Computed values

* Al5Ga3P2As6 (R3m), neutral hydrogen interstitial defect (H_i), supercell size: 48 atoms, reference: pure elements: r2SCAN+D3(BJ)-ATM energy of formation 1.8 eV